Simulation summary

VWCr2 in Fm-3m, Va_Cr (q = 0) center, 32-atom cell, chemical potentials of the pure elements by r2SCAN → formation energy E_f 2.86 eV
LaSc2NO2 in P-3m1, neutral La vacancy, 54-atom cell, from the pure elements by HSE06 (remark: doubtful: it includes the strain energy of another functional's geometry) → formation energy E_f 0.69 eV